First-principles data

Compound; Symmetry; System; Functional; Result
LiS; P-1; -; HSE06 hybrid DFT; "ρ 1.820 g/cm³; mean nearest-neighbour (NN) spacing 2.278 Å; unit-cell edge length a 4.141 Å; c lattice constant 5.033 Å; average S-site bond length (7 nearest neighbors) 2.549 Å"
Al2Au2S3Se; Cm; on the lattice of Au2Ga2SeS3; r2SCAN meta-GGA; calculated bandgap 2.4 eV